Computed values

We ran r²SCAN+rVV10 on Ba3(O2)7 in Amm2 and found that its electronic DOS g(EF) is 0.15 per eV per atom.
When Cd₃Al₇B₁₂ in P6̄m2 is calculated with DFT (r2SCAN), the electronic DOS g(EF) is 0.157 per eV per atom.
When Ti5Ta3Al2B4C4 in P63/mmc is calculated with DFT (r2SCAN), the electronic DOS g(EF) is 0.209 per eV per atom.
We ran DFT (r2SCAN) on CrCoB₈ in P2/m and found that its electronic DOS g(EF) is 0.141 per eV per atom.
When Gd₃Ir₂Te in Pmn2₁ is calculated with r²SCAN+rVV10, the electronic DOS g(EF) is 0.40 per eV per atom.
When Li₄Pt₂₁Cu₁₄ in C2/m is calculated with DFT (r2SCAN), the electronic DOS g(EF) is 0.44 per eV per atom.
We ran DFT (r2SCAN) on Ba₃Pt₇Au₈ in Cmmm and found that its electronic DOS g(EF) is 0.33 per eV per atom.
When Cs₂HgBe₁₁NiHf₁₂Te₁₂ in P1 is calculated with r²SCAN+rVV10, the electronic DOS g(EF) is 0.20 per eV per atom.
When Nb₆AuBi in Cmcm is calculated with DFT (r2SCAN), the electronic DOS g(EF) is 0.76 per eV per atom.
When Zn₂ScTe₄ in P3̄m1 is calculated with r²SCAN+rVV10, the electronic DOS g(EF) is 0.466 per eV per atom.
We ran DFT (r2SCAN) on Ca₄₆Sc₃Al₁₇ in P1 and found that its electronic DOS g(EF) is 0.311 per eV per atom.